Task: estimate the DFT (PBEsol) result for a 3-atom iridium cluster adsorbed on the (2×1)-reconstructed Si(100) surface passivated by one OH and one H per dimer, with all OH aligned on one side of the row (most stable isomer identified, with any surface reaction) (remark: the same calculation in r2SCAN+rVV10 missed its lab check; an atom lies within the surface; it reacts with the surface, and a lower structure may well be missing).
Answer: binding energy per atom against isolated adatoms (positive if bound) 0.50 eV, energy per atom relative to the bulk metal 0.60 eV and binding energy per atom against free atoms (positive if bound) 7.77 eV

Q: What does r2SCAN+rVV10 give for a 6-atom Ta cluster on TiN(111) terminated by a complete O layer at the positions of the next N layer (minimum-energy configuration found, non-reacted with the surface) (remark: this method missed its lab check; a larger cell may hold a lower, longer shape; rests on an intact structure that is metastable against reacting with the surface; an idealized termination)?
A: The binding energy per atom against isolated adatoms (positive if bound) is 0.29 eV, the energy to detach one atom as an isolated adatom is 1.15 eV, the energy per atom relative to the bulk metal is 2.18 eV, the binding energy per atom against free atoms (positive if bound) is 6.12 eV and the energy to split into adsorbed clusters of 3 and 3 atoms is 3.49 eV.

Q: What does rev-vdW-DF2 give for a 5-atom Cu cluster on bare α-Al2O3(0001) (lowest form found, unreacted with the surface) (remark: the same calculation in r2SCAN+rVV10 missed its lab check; the flat form isn't level)?
A: The binding energy per atom against isolated adatoms (positive if bound) is 1.32 eV, the energy to detach one atom as an isolated adatom is 1.55 eV, the energy per atom relative to the bulk metal is 1.21 eV, the binding energy per atom against free atoms (positive if bound) is 2.39 eV and the energy to split into adsorbed clusters of 3 and 2 atoms is 1.26 eV.

Task: estimate the r2SCAN+rVV10 result for Mn6 cluster adsorbed on monolayer MoS$_{2}$ (minimum-energy configuration found, non-reacted with the surface) (remark: this method missed its lab check).
Answer: binding energy per atom against isolated adatoms (positive if bound) 0.84 eV, energy to detach one atom as an isolated adatom 0.96 eV and binding energy per atom against free atoms (positive if bound) 1.89 eV

Task: estimate the rev-vdW-DF2 result for Ru5 adsorbed on CH$_{3}$-terminated α-cristobalite SiO$_{2}$(101) (4.9 Si-CH$_{3}$/nm²) (minimum-energy configuration found, non-reacted with the surface) (remark: the same calculation in r2SCAN+rVV10 missed its lab check; rests on an intact structure that is metastable against reacting with the surface).
Answer: binding energy per atom against isolated adatoms (positive if bound) 2.93 eV, energy to detach one atom as an isolated adatom 4.27 eV and energy to split into adsorbed clusters of 3 and 2 atoms 6.02 eV

Q: What does RPBE give for a 3-atom tungsten cluster on oxygen-covered Ru(0001) (1/4 monolayer, hcp hollows, 2×2) (most stable isomer identified, with any surface reaction) (remark: the same calculation in r2SCAN+rVV10 missed its lab check; it reacts with the surface, and a lower structure may well be missing)?
A: The binding energy per atom against isolated adatoms (positive if bound) is 0.54 eV, the energy per atom relative to the bulk metal is -0.47 eV and the binding energy per atom against free atoms (positive if bound) is 8.13 eV.

Q: What does r2SCAN+rVV10 give for Mo3 cluster adsorbed on monolayer WS$_{2}$ (minimum-energy configuration found, non-reacted with the surface) (remark: this method missed its lab check)?
A: The binding energy per atom against isolated adatoms (positive if bound) is 1.49 eV, the energy to detach one atom as an isolated adatom is 2.29 eV, the energy per atom relative to the bulk metal is 3.68 eV and the binding energy per atom against free atoms (positive if bound) is 2.30 eV.